Task: estimate the HSE06 ΔSCF on r2SCAN geometries result for a complex of a vacancy on the O sublattice and a substitutional B impurity at the Mg site in rock-salt MgO (charge +1, atom: Mg with 5 O at 2.01 to 2.15 Å and 1 B at 2.37 Å, 2.2 Å from the defect) (remark: such values missed their lab check, which had only other elements; the frozen core may make Mg's shifts 10 to 20% too large).
Answer: core-level Mg 2p binding-energy shift (relative to the perfect crystal) 0.52 eV

Task: estimate the r2SCAN ΔSCF result for a complex of a substitutional O impurity at the As site and a substitutional Mg impurity at the Ga site in zinc-blende GaAs (space group F-43m) (charge -2, atom: Mg with 1 O at 1.99 Å, 3 As at 2.69 to 2.74 Å and 1 Ga at 2.87 Å, part of the defect) (remark: such values missed their lab check, which had only other elements; one k-point can split like atoms by about 0.3 eV; the frozen core may make Mg's shifts 10 to 20% too large).
Answer: core-level Mg 2p binding-energy shift (relative to Mg on Ga's site at charge -1) 0.39 eV, initial-state part of the Mg 2p shift (relative to Mg on Ga's site at charge -1) 0.26 eV and final-state (screening) part of the Mg 2p shift (relative to Mg on Ga's site at charge -1) 0.13 eV